Simulation summary

According to DFT (PBEsol), the (11-20) facet of Al2NP [P3m1, No. 156] (8.6 Å film) has an ionization energy of 5.03 eV.

According to DFT-LDA, a neutral vacancy on the selenium sublattice (V_Se) (next to 2 Bi and 1 Sb) in a sheet of BiSbSe3 (20-atom cell) has an ionization energy of 5.30 eV.